{"compound": "Ti₆ON₂ (110)", "space_group": "No. 136", "method": "r²SCAN", "surface energy [J/m2]": 2.41}